DFT results

Q: What does GGA-PBE give for P substituting for O (next to 2 Al) in YAlO3 (R3) (16.7% P)?
A: The M_tot per cell is 1 Bohr magnetons and the maximum spin magnetic moment on a single atom is 0.423 Bohr magnetons.

Task: estimate the GGA-PBEsol result for Ba substituting for La in rhombohedral AlScYLaO6 (R3, No. 146) (1/4 substitution) (remark: doubtful: the moment doesn't fit the electron count, so bands are partly filled on this k-mesh).
Answer: M_tot per cell 0.865 Bohr magnetons and maximum spin magnetic moment on a single atom 0.085 Bohr magnetons

Q: What does GGA-PBEsol give for a neutral Mg vacancy (site 1 of 2) in orthorhombic ordered Mg0.75Zn0.25O (Cmmm, No. 65) (cell size N_atoms = 32) (remark: doubtful: the cell isn't fully relaxed)?
A: The M_tot per cell is 1.541 Bohr magnetons and the maximum spin magnetic moment on a single atom is 0.130 Bohr magnetons.

Q: What does WC give for Mg substituting for Si (site 2 of 6) in rhombohedral ordered Sn0.25Si0.75 (R3m, No. 160) (1/24 substitution) (remark: doubtful: a missing or small moment may come from starting with too little spin, or none)?
A: The M_tot per cell is 0.000 Bohr magnetons and the maximum spin magnetic moment on a single atom is 0.000 Bohr magnetons.

Task: estimate the r²SCAN result for Hf substituting for V in ZnV2O6 (C2) (1 in 8).
Answer: M_tot per cell 1 Bohr magnetons and maximum spin magnetic moment on a single atom 0.419 Bohr magnetons

Task: estimate the r²SCAN+rVV10 result for Ni substituting for In in orthorhombic AlInZnO4 (Imma, No. 74) (1/4 substitution).
Answer: M_tot per cell 1 Bohr magnetons and maximum spin magnetic moment on a single atom 0.839 Bohr magnetons

Task: estimate the GGA-PBE result for a neutral N interstitial in w-BN (P63mc) (36-atom cell).
Answer: M_tot per cell 1 Bohr magnetons and maximum spin magnetic moment on a single atom 0.516 Bohr magnetons

Q: What does GGA-PBEsol give for a neutral P vacancy (site 2 of 2) in monoclinic Al6P3As2Sb (C2, No. 5) (cell size N_atoms = 36) (remark: doubtful: the moment doesn't fit the electron count, so bands are partly filled on this k-mesh)?
A: The M_tot per cell is 0.874 Bohr magnetons and the maximum spin magnetic moment on a single atom is 0.040 Bohr magnetons.

Q: What does r²SCAN give for N substituting for C (4-fold site) in rhombohedral Al4C3 (R-3m, No. 166) (-1.5% (0001) epitaxial strain, dopant fraction 1/12) (remark: doubtful)?
A: The M_tot per cell is 0.125 Bohr magnetons and the maximum spin magnetic moment on a single atom is 0.006 Bohr magnetons.

Q: What does r²SCAN+D3(BJ)-ATM give for neutral antisite P on the Hg sublattice in monoclinic HgP4 (P21/c, No. 14) (cell size N_atoms = 40)?
A: The M_tot per cell is 1 Bohr magnetons and the maximum spin magnetic moment on a single atom is 0.202 Bohr magnetons.

Task: estimate the GGA-PBEsol result for O substituting for F in LiF (1/16 substitution).
Answer: M_tot per cell 0.999 Bohr magnetons and maximum spin magnetic moment on a single atom 0.666 Bohr magnetons

Q: What does GGA-PBE give for Pb substituting for Al in rhombohedral ordered In0.5Al0.5Sb (R3m, No. 160) (1/7 substitution) (remark: doubtful)?
A: The M_tot per cell is 0.012 Bohr magnetons and the maximum spin magnetic moment on a single atom is 0.002 Bohr magnetons.

Q: What does GGA-PBE give for Mg substituting for Si (site 4 of 4) in monoclinic ordered Sn0.2Si0.8 (C2/m, No. 12) (1/24 substitution) (remark: doubtful)?
A: The M_tot per cell is 0.394 Bohr magnetons and the maximum spin magnetic moment on a single atom is 0.039 Bohr magnetons.

Task: estimate the mBJ result for C substituting for N (site 6 of 8) in triclinic ordered ZnSi0.75Ge0.25N2 (P1, No. 1) (1/16 substitution).
Answer: M_tot per cell 1 Bohr magnetons and maximum spin magnetic moment on a single atom 0.359 Bohr magnetons

Q: What does WC give for As substituting for Se in orthorhombic ordered ZnS0.75Se0.25 (Pmm2, No. 25) (1/4 substitution) (remark: doubtful: the moment doesn't fit the electron count, so bands are partly filled on this k-mesh)?
A: The M_tot per cell is 0.702 Bohr magnetons and the maximum spin magnetic moment on a single atom is 0.260 Bohr magnetons.

Q: What does LAK give for Hg substituting for Al in tetragonal AlCsO2 (I41/amd, No. 141) (-1% (001) epitaxial strain, dopant fraction 1/8)?
A: The M_tot per cell is 1 Bohr magnetons and the maximum spin magnetic moment on a single atom is 0.144 Bohr magnetons.